{"formula": "pyroxene CaMnGe₂O₆", "xc": "r²SCAN+U", "shear modulus G [GPa]": 47.1, "E [GPa]": 122, "negative ratio of transverse to axial strain": 0.30, "mass density [g/cm3]": 4.49, "bulk modulus [GPa]": 96.4, "universal elastic anisotropy index": 0.61}
{"formula": "SrMnCl4", "sg": "I41/amd", "xc": "r²SCAN+U+rVV10", "total magnetic moment per atom [μ_B/atom]": 0.00}
{"formula": "MnCrO4", "sg": "P2/c", "xc": "r²SCAN+U", "total magnetic moment per atom [μ_B/atom]": 0.83, "experiment": "Mn0.5Cr0.5O2 (alloy, orthorhombically distorted rutile, CaCl2 type, Pnnm): saturation moment per atom = 0.107 μB"}
{"formula": "tetragonal nickel tin phosphide (Ni₅SnP)", "sg": "P4/mmm, no. 123", "xc": "DFT-r2SCAN", "450 nm reflectance [%]": 49, "550 nm reflectance [%]": 56, "633 nm reflectance [%]": 60, "650 nm reflectance [%]": 61}
{"formula": "monoclinic AgGaOS", "sg": "P2₁/c, no. 14", "xc": "DFT-r2SCAN", "electron effective mass along a [m_0]": 0.23, "electron effective mass along the b axis [m_0]": 0.38, "m_e* (⊥ ab) [m_0]": 0.43}
{"formula": "AlNSBr3", "sg": "P21/c", "xc": "DFT-HSE06", "calculated band gap [eV]": 2.66}
{"formula": "triclinic CuGaICl₃", "sg": "P1, no. 1", "xc": "r²SCAN+rVV10", "cell volume per atom [Å^3/atom]": 27.2}
{"formula": "tetragonal BiF₅ (bismuth pentafluoride)", "sg": "I4/m, no. 87", "xc": "r²SCAN+rVV10", "Pugh ratio (K/G)": 1.43, "longitudinal elastic wave velocity (v_l) [km/s]": 3.15, "shear sound velocity [km/s]": 1.90, "average elastic wave velocity v_m [km/s]": 2.10, "Debye temperature θ_D [K]": 259, "κ_min [W/mK]": 0.66}